First-principles data

* Sr₂AgCrO₄ in P4/mmm, no. 123: PET-OMat-S (machine-learned potential) (remark: not the ground state) volume 14.9 Å³ per atom
* SnSi₄C₅ in I-4m2, no. 119, +3% biaxial (100) strain at constant perpendicular cell length: GGA-PBEsol mean distance to the nearest neighbour 1.953 Å, shortest distance from Sn to its first shell of neighbours 2.154 Å, longest distance from Sn to its first shell of neighbours 2.167 Å
* Zr₄Al₃C₆ in P6₃/mmc, no. 194, P = 2.5 GPa: r2SCAN meta-GGA volume 12.2 Å³ per atom
* beta-Y2Si2O7 in C2/m: CHGNet 0.3.0 (machine-learned potential) bulk modulus 135 GPa; vs expt.: Y2Si2O7 (γ, P21/c): bulk modulus 112 GPa (ceramic)